{"compound": "Eu2KI5", "space_group": "No. 14", "method": "r2SCAN+rVV10", "spin splitting between the valence band edges [eV]": 2.50, "E_CBM(opposite spin) − E_CBM [eV]": 0.42}
{"compound": "K2ReH9", "space_group": "P-62m", "method": "r2SCAN meta-GGA", "occupation n_3p per K atom": 6.0, "band center ε_3p − E_VBM of occupied K states [eV]": -11.39, "occupation n_5d per Re atom": 6.1, "band center ε_5d − E_VBM of occupied Re states [eV]": -1.24, "occupation n_1s per H atom": 1.2, "band center ε_1s − E_VBM of occupied H states [eV]": -1.24}
{"compound": "Ca5As3O14", "space_group": "No. 176", "method": "r2SCAN meta-GGA", "theoretical density [g cm⁻³]": 3.73}
{"compound": "LaFePoO6", "space_group": "P-31c", "method": "r2SCAN+U", "atomic volume [Å³/atom]": 14.3}
{"compound": "FeZnBa2O6", "space_group": "No. 225", "method": "r2SCAN+U", "reflectivity for light of wavelength 450 nm [%]": 21, "reflectivity for light of wavelength 550 nm [%]": 26, "reflectivity for light of wavelength 633 nm [%]": 30, "reflectivity for light of wavelength 650 nm [%]": 33}
{"compound": "C17H11Cl2N3O", "space_group": "P-1", "method": "r2SCAN+rVV10", "effective mass of holes at 32° to the a-axis [m_0]": 2.4, "hole mass along an axis tilted 19° from [111] [m_0]": 5.8, "mh* (20° from b*) [m_0]": 8.3}
{"compound": "K4U5O21Te2", "space_group": "No. 2", "method": "r2SCAN meta-GGA", "occupation n_3p per K atom": 6.0, "band center ε_3p − E_VBM of occupied K states [eV]": -11.56, "occupation n_6d per U atom": 1.7, "band center ε_6d − E_VBM of occupied U states [eV]": -3.44, "occupation n_5f per U atom": 2.5, "band center ε_5f − E_VBM of occupied U states [eV]": -2.03}
{"compound": "CsCaYF6", "space_group": "Imma", "method": "r2SCAN meta-GGA", "calculated direct gap Eg^dir [eV]": 6.78}
{"compound": "AmGd6O12", "space_group": "No. 148", "method": "r2SCAN meta-GGA", "calculated E_gap [eV]": 0.42}
{"compound": "AcCuPuO6", "space_group": "C2", "method": "r2SCAN meta-GGA", "atomic volume [Å³/atom]": 15.0}
{"compound": "Zn4MnPo5", "space_group": "No. 82", "method": "r2SCAN+rVV10", "formation energy per atom [eV/atom]": -0.26}
{"compound": "Zn2CdCl6", "space_group": "No. 15", "method": "r2SCAN+rVV10", "atomic volume [Å³/atom]": 26.1}